DFT results

formula & symmetry & method & remark & result \\
\hline
monoclinic FMoO$_{4}$P & C2/m, No. 12 & HSE06 & - & largest absolute integrated magnetization in any Mo atomic sphere 1.07 μ_B \\
monoclinic Na$_{4}$O$_{8}$VY$_{3}$ & C2/m, No. 12 & HSE06 & - & largest absolute integrated magnetization in any V atomic sphere 1.61 μ_B \\
trigonal AcCrMoO$_{6}$ & P312, No. 149 & HSE06 & - & largest absolute integrated magnetization in any Cr atomic sphere 2.44 μ_B \\
monoclinic Br$_{5}$NdTb & P2$_{1}$/m, No. 11 & HSE06 & 4f moments left out & largest absolute integrated magnetization in any Nd atomic sphere 0.17 μ_B; largest absolute integrated magnetization in any Tb atomic sphere 0.16 μ_B \\